Simulation summary

Task: estimate the HSE06-D3(BJ) on r2SCAN+rVV10 geometries result for a bilayer of GaSe-type Ga2SSe (S-Ga-Ga-Se from the bottom) on GaSe midway between AbbA BccB and AbbA CaaC stacking (sites lettered from the bottom, anions in capitals, strained to a common lattice) (remark: not checked against measurements).
Answer: ΔV (top vacuum − bottom vacuum) 215.5 mV

Q: What does HSE06-D3(BJ) on r2SCAN+rVV10 geometries give for a bilayer of PtSSe (S-Pt-Se from the bottom) on PtSe$_2$ in AbC BaC stacking (sites lettered from the bottom, anions in capitals, strained to a common lattice) (remark: not checked against measurements)?
A: The ΔV (top vacuum − bottom vacuum) is 523.1 mV.